{"formula": "Fr2ScAgCl6", "sg": "Fm-3m", "case": "(110) surface, 7.3 Å film", "xc": "PBEsol", "electron affinity χ [eV]": 3.33}
{"formula": "(11-20)-oriented KScO2 surface", "sg": "P6_3/mmc, No. 194", "case": "d_slab = 6.4 Å", "xc": "r2SCAN+D3(BJ)", "electron affinity χ [eV]": 0.67}
{"formula": "Cu2GeSe3 (copper germanium selenide)", "sg": "Cmc2_1, No. 36", "case": "(100) surface, d_slab = 11.7 Å", "xc": "r2SCAN", "electron affinity χ [eV]": 4.27}
{"formula": "(110)-oriented LaCu2F6 surface", "sg": "C2/m, No. 12", "case": "d_slab = 7.4 Å", "xc": "r2SCAN", "electron affinity χ [eV]": 4.82}
{"formula": "GaTaO4", "sg": "Pbcn", "case": "(010) surface, 5.8 Å film", "xc": "r2SCAN", "electron affinity χ [eV]": 3.51}
{"formula": "(010)-oriented In2HfSiO7 surface", "sg": "Cm, No. 8", "case": "d_slab = 13.2 Å", "xc": "HSE06", "electron affinity χ [eV]": 3.61}
{"formula": "Bi3Te2Se2", "sg": "C2/m", "case": "(110) surface, 8.3 Å film", "xc": "PBEsol", "electron affinity χ [eV]": 4.03}
{"formula": "Ca2MgO3", "sg": "Immm", "case": "(001) surface, 4.9 Å film", "xc": "r2SCAN", "electron affinity χ [eV]": 1.35}
{"formula": "Ge4SSe3", "case": "B(Ge) center (site 3 of 4) in a sheet, 1/16 substitution", "xc": "HISS", "electron affinity χ [eV]": 3.42}
{"formula": "Mo2S2SeTe", "case": "Br(Se) center in a sheet, 1/6 substitution", "xc": "r2SCAN+rVV10", "remark": "doubtful", "electron affinity χ [eV]": 3.87}
{"formula": "(010)-oriented Ag2HgSiS3Te surface", "sg": "Cm, No. 8", "case": "d_slab = 7.9 Å", "xc": "HSE06", "electron affinity χ [eV]": 4.06}
{"formula": "(11-20)-oriented NaBeSb surface", "sg": "P6_3/mmc, No. 194", "case": "d_slab = 8.3 Å", "xc": "r2SCAN+D4", "electron affinity χ [eV]": 3.15}
{"formula": "Ac2SnAt2", "case": "nanosheet", "xc": "PBEsol", "electron affinity χ [eV]": 4.04}
{"formula": "(110)-oriented Ga2GeSe surface", "sg": "I-42d, No. 122", "case": "d_slab = 10.1 Å", "xc": "PBEsol", "electron affinity χ [eV]": 4.18}
{"formula": "InGeS3", "sg": "P-31m, No. 162", "case": "nanosheet, layer number N = 1", "xc": "PBEsol+D3(BJ)", "electron affinity χ [eV]": 4.42}
{"formula": "Ge3O4", "sg": "Pbam", "case": "(010) surface, 12.5 Å film", "xc": "r2SCAN", "electron affinity χ [eV]": 3.85}
{"formula": "(10-10)-oriented BaTiV2O8 surface", "sg": "P-3m1, No. 164", "case": "d_slab = 14.3 Å", "xc": "vdW-DF3-opt1", "electron affinity χ [eV]": 5.40}
{"formula": "HoPO4 (holmium orthophosphate)", "case": "(110) surface slab, with a thickness of about 10 Å", "xc": "PBEsol", "electron affinity χ [eV]": 6.01}
{"formula": "(11-20)-oriented RbLi2InCl6 surface", "sg": "R-3, No. 148", "case": "d_slab = 9.6 Å", "xc": "HSEsol+SOC", "electron affinity χ [eV]": 3.61}
{"formula": "(100)-oriented CaPtH4 surface", "sg": "Immm, No. 71", "case": "d_slab = 9.6 Å", "xc": "LDA", "electron affinity χ [eV]": 4.07}
{"formula": "(11-20)-oriented BaSrSeTe surface", "sg": "R3m, No. 160", "case": "d_slab = 7.0 Å", "xc": "HSE06", "electron affinity χ [eV]": 2.30}
{"formula": "SiAs2 (silicon diarsenide)", "case": "nanosheet", "xc": "PBEsol+D3", "electron affinity χ [eV]": 3.98}
{"formula": "(110)-oriented zincblende copper iodide surface", "case": "d_slab = 12.6 Å", "experiment": "CuI (F-43m): electron affinity = 3 eV", "xc": "PBEsol", "electron affinity χ [eV]": 3.07}
{"formula": "(100)-oriented ScCuSSe surface", "sg": "C2/m, No. 12", "case": "d_slab = 12.4 Å", "xc": "HISS", "electron affinity χ [eV]": 3.42}